Compound; Space group; Case; Method; Result
Li2CS3; P2_1/m; -; r2SCAN+D3(BJ); formation energy -0.63 eV/atom
MgLa2; I4/mmm; -; r²SCAN; "density of states within about 0.2 eV of the Fermi level 1.131 states/eV per atom; mean Fermi velocity 3.429 10⁵ m/s; Drude plasma energy (mean over directions) 4.068 eV; Drude plasma energy (in the basal plane) 4.444 eV; Drude plasma energy (along c) 3.186 eV; resistivity times mean free path, ρλ (mean over directions) 12.52 10⁻¹⁶ Ω m²"
ZrTiAgIn; P4mm; on the lattice of ZrTiCuIn; LDA; density of states within about 0.2 eV of the Fermi level 0.769 states/eV per atom
InMoO4F; C2/m; +1.5% uniaxial strain along [001]; GGA-PBEsol; "energy relative to the unstrained cell 0.104 meV/atom; uniaxial stress, positive in tension 0.152 GPa"
SnPt2S2Se4; Cm; -; rVV10; bulk modulus 43 GPa
InGa2BSb3P; Cm; on the lattice of InGa2BAs3P; MGGAC; density of states within about 0.2 eV of the Fermi level 0.060 states/eV per atom
MgCu2S2; P-3m1; -; AFQMC; cohesive energy 3.688 eV/atom
Na3TaSe2S2; Fmm2; -; HSE; volume 30.4 Å³/atom
Cu2SnCl6; R-3; -; r2SCAN+D3(BJ); calculated band gap 0.90 eV
LaWN3; P2_1/m; -; GGA-PBEsol; mean distance from the La site to its 6 nearest neighbours 2.502 Å
La2Tl2SSe3; P3m1; on the lattice of Y2Tl2SSe3; r²SCAN; "lowest optical phonon at the zone centre (negative if imaginary) 38.82 cm⁻¹; mean electronic relative permittivity 7.560; long-wavelength refractive index (mean over directions) 2.750; birefringence (extraordinary less ordinary index) 0.145"
CoPdB2; Amm2; -; rMS-RPBEl; "density of states within about 0.2 eV of the Fermi level 0.480 states/eV per atom; mean Fermi velocity 3.716 10⁵ m/s"
MgCdSe2; P-4m2; -; WC; formation energy -0.89 eV/atom
SrCaBr2; R-3m; -1.5% uniaxial strain along [1-100]; PET-OMat-S (machine-learned potential); lowest optical phonon at the zone centre (negative if imaginary) 31.18 cm⁻¹
Mg2BeHgZn2Te3S3; P1; -; LDA; calculated band gap 1.12 eV
Ta3WCo2; Fmm2; +1.5% biaxial strain in the (001) plane; r²SCAN; "longest distance from W to its first shell of neighbours 3.266 Å; strain normal to the (001) plane -1.514 %"